Within GGA-PBEsol, the (100) surface of Ti2Al3 in I4/mmm (4.2 Å film) is found to have a surface energy per unit area of 1.73 J m-2.